compound & symmetry & case & theory & remark & result \\
\hline
orthorhombic In2Ga3As5 & #44 & +3% biaxial strain in the (001) plane & GFN1-xTB (tight binding) & - & strain energy per atom 9.714 meV atom⁻¹; mean biaxial stress (tension positive) 2.040 GPa \\
Mo6MnFeAl4C4 & Cm & +2.4% uniaxial strain along [010], other dimensions held & MACE-MPA-0 (machine-learned potential) & - & strain energy per atom 6.079 meV atom⁻¹; σ (uniaxial, tension positive) 6.306 GPa \\
pyrochlore yttrium ruthenate & - & -3% biaxial strain in the (001) plane & DFT-PBEsol & doubtful & strain energy per atom 23.26 meV atom⁻¹; mean biaxial stress (tension positive) -10.57 GPa \\
orthorhombic Cu2HgSiO4 & #31 & -2.25% uniaxial strain along [010] & DFT-r2SCAN & - & strain energy per atom 1.401 meV atom⁻¹; σ (uniaxial, tension positive) -1.599 GPa \\